Computed values

We ran GGA-PBEsol on the band of the umbrella of BH3 bonded to Si (one mode per cell) at the reacting site after the step B2H6(g) → BH3* + BH3(g) (at an adatom and the nearest rest atom (bare Si and bare Si)) on clean Si(111)-2×2 with adatoms (lateral cell size 1.5 nm²) (remark: not checked against measurements; the product may have lower forms; rough, from few k-points) and found that its infrared intensity (per cell, summed over both in-plane directions) is 0.2 km/mol. We ran rev-vdW-DF2 on the band of the bend of CH bonded to two C (mixed with the C-C stretch of CH bonded to two C; the 3rd highest in wavenumber of 7 such; one mode per cell) at the reacting site after the step O-H* + SiPh(OMe)3 → O-SiPh(OMe)2* + MeOH on OH-terminated α-cristobalite SiO<sub>2</sub>(101) with 4.9 single Si-OH groups per nm² (lateral cell size 1.6 nm²) (remark: not checked against measurements; the product may have lower forms) and found that its infrared intensity (per cell, field normal to the surface) is 130 km/mol.